Simulation summary

1. Y4SnC2Bi (P-6m2): r²SCAN visible transmittance T_vis at a film thickness of 10 nm 33 %
2. lautite (CuAsS): r2SCAN+SOC (remark: The undoped crystal's own electrons and holes change the coefficient by 10 μV/K or more up to 10¹⁹ per cm³ at 300 K, up to 10²⁰ at 600 K and up to 10²⁰ at 900 K, and the second set's often at heavier doping and lower temperature too. Those values, of which some even have their sign reversed, hang on the overlap, and on giving electrons and holes the same relaxation time. r2SCAN can close a real gap. HSE06 gives these bands a gap of 0.57 eV) thermoelectric power of the undoped crystal at 900 K with density-of-states scattering -12 μV K⁻¹
3. Co2Al9 (101) (P21/c) deposited on As (0001) (R-3m): r2SCAN+rVV10 (remark: the work of separation and contact potential missed their lab checks) W_sep 1.08 J m⁻², Φ(Co2Al9) − Φ(As) -0.08 eV
4. film of Ru on InAlAs2 (001): r²SCAN specific interfacial energy 0.98 J m⁻²
5. AuSbO4 (C2/c), 197Au Mössbauer spectrum: r²SCAN electric quadrupole splitting at the gold nucleus 1.56 mm/s, principal EFG component Vzz at the Au site 14.5 ×10²¹ V/m², asymmetry parameter η of the Au EFG tensor 0.32
6. Ca3Al2As4 (C2/c), interstitial H, in the growth that favours it most: r2SCAN with HSE06 band edges defect formation energy E^f for a mid-gap Fermi level 0.92 eV
7. La2AgCuO2Te2 (P-4m2): r²SCAN Kurtz–Perry effective second-harmonic generation coefficient dKP 0.53 pm/V, largest nonlinear optical coefficient d with fundamental and second harmonic polarised in the same direction 0.72 pm/V, nonlinear optical Miller delta δM 0.002 pm/V
8. KAuPuS3 (Cmcm), 197Au Mössbauer spectroscopy: r2SCAN+rVV10 electric quadrupole splitting at the gold nucleus -2.79 mm/s, principal EFG component Vzz at the Au site -25.9 ×10²¹ V/m², asymmetry parameter η of the Au EFG tensor 0.31
9. Sc4C3 (110) (I-43d) deposited on GeSe (100) (Pnma): r2SCAN+rVV10 interface dipole barrier -0.19 eV
10. BaZnGaF7 (P21/c), H_i defect, in the growth that favours it most: r2SCAN with HSE06 band edges defect formation energy E^f for a mid-gap Fermi level 0.46 eV
11. Ti2MnFe (P4/mmm): r²SCAN Poisson's ratio ν 0.12, bulk modulus 52.6 GPa, universal elastic anisotropy index 0.59
12. AuSb2S2 (P21/m): HSE06+SOC thermopower S at 300 K (undoped, direction of third-highest electrical conductivity) -2 μV K⁻¹, thermopower S at 600 K (undoped, direction of third-highest electrical conductivity) -1 μV K⁻¹, thermopower S at 900 K (undoped, direction of third-highest electrical conductivity) 1 μV K⁻¹
13. P-62m TaN(11-20) on Fm-3m NiO(100): r2SCAN+rVV10 interface dipole barrier 0.38 eV
14. Ba6RhPdAu2 (R3): r²SCAN principal EFG component Vzz at the Rh site 0.03 ×10²¹ V/m²
15. Zr2Fe3Sn (P63/mmc): r2SCAN+SOC mL(Zr) with spins along the c direction -0.023 μB, mL(Fe) with spins along the c direction 0.055 μB, m_orb(Zr) for M ∥ a -0.032 μB, m_orb(Fe) for M ∥ a 0.066 μB
16. Ba2GeSi3O10 (P21): r²SCAN rms vibrational amplitude of barium along a single axis at T = 298 K 0.096 Å, rms vibrational amplitude of germanium along a single axis at T = 298 K 0.080 Å, rms vibrational amplitude of silicon along a single axis at T = 298 K 0.080 Å, rms vibrational amplitude of oxygen along a single axis at T = 298 K 0.111 Å
17. BaMg2Ir (Cmcm): r²SCAN principal EFG component Vzz at the Ir site 13.9 ×10²¹ V/m², asymmetry parameter η of the Ir EFG tensor 0.46, absolute value of the nuclear quadrupole coupling constant of iridium 274 MHz, highest Ir NQR frequency 142 MHz
18. CrO(SeO4) (P-1): r²SCAN rms vibrational amplitude of chromium along a single axis at T = 0 K 0.038 Å, rms vibrational amplitude of selenium along a single axis at T = 0 K 0.034 Å, rms vibrational amplitude of oxygen along a single axis at T = 0 K 0.060 Å
19. CaFe2Ga3 (Cmcm): r2SCAN+SOC magnetic anisotropy constant K 0.015 MJ/m³, MAE 0.0048 meV per magnetic atom
20. CaFeSi3 (I4mm): r2SCAN+SOC Fe orbital moment for magnetization along [1 −1 0] 0.045 μB, Fe orbital moment for magnetization along [110] 0.033 μB
21. Ca3Ir2Ga4 (C2/m), 193Ir Mössbauer spectroscopy: r²SCAN electric quadrupole splitting at the iridium nucleus 2.52 mm/s, principal EFG component Vzz at the Ir site 16.3 ×10²¹ V/m², asymmetry parameter η of the Ir EFG tensor 0.05
22. BaSr3Ir (Cmc21), 193Ir Mössbauer spectroscopy: r2SCAN+rVV10 δ(Ir) relative to metallic Ir 2.96 mm/s, electric quadrupole splitting at the iridium nucleus 1.88 mm/s, principal EFG component Vzz at the Ir site 12.1 ×10²¹ V/m², asymmetry parameter η of the Ir EFG tensor 0.20
23. Sn2P2Se6 (tin selenohypodiphosphate) (P21/c): r2SCAN+SOC (remark: The undoped crystal's own electrons and holes change the coefficient by 10 μV/K or more up to 10¹⁸ per cm³ at 900 K, and the second set's often at heavier doping and lower temperature too. Those values hang on the gap, and on giving electrons and holes the same relaxation time. r2SCAN usually makes a gap too narrow. HSE06 gives these bands a gap of 1.67 eV) thermoelectric power of the undoped crystal at 600 K with density-of-states scattering -890 μV K⁻¹
24. ZrIr4Sn6 (I-42m): r²SCAN principal EFG component Vzz at the Ir site -5.49 ×10²¹ V/m², asymmetry parameter η of the Ir EFG tensor 0.25